First-principles data

NaCaLuF6 [P3] was studied in r²SCAN0, where its formation energy per atom equals -4.2 eV atom⁻¹. Within PBE, BCPSi [R3m] is found to have a formation energy per atom of -0.2 eV atom⁻¹. Within r²SCAN, Pb3Pd [Cmce] (no spin) is found to have a formation energy per atom of -0.2 eV atom⁻¹. Within r²SCAN, LaLiS4Si [Ama2] is found to have a formation energy per atom of -1.6 eV atom⁻¹. As2Ba2Cd [Cmc21] was studied in r²SCAN, where its formation energy per atom equals -1.2 eV atom⁻¹. Rb2AgFeF6 [Fm-3m] was studied in r²SCAN, where its formation energy per atom equals -2.6 eV atom⁻¹. Cs4NiO5 [P-1] was studied in r²SCAN+U, where its formation energy per atom equals -1.2 eV atom⁻¹. Within r²SCAN+rVV10, MnO2Sr [Cmcm] is found to have a formation energy per atom of -2.5 eV atom⁻¹. BiHSrZn [P63mc] was studied in r²SCAN, where its formation energy per atom equals -0.6 eV atom⁻¹. Br4PbRa [R-3m] was studied in r²SCAN, where its formation energy per atom equals -1.8 eV atom⁻¹. Within PBE, manganese bismuth [P63/mmc] is found to have a formation energy per atom of 0.2 eV atom⁻¹. In experiments on it, the formation enthalpy is -4.7 kcal/mol (298 K). Ca5InMg4 [R-3m] was studied in r²SCAN, where its formation energy per atom equals -0.2 eV atom⁻¹.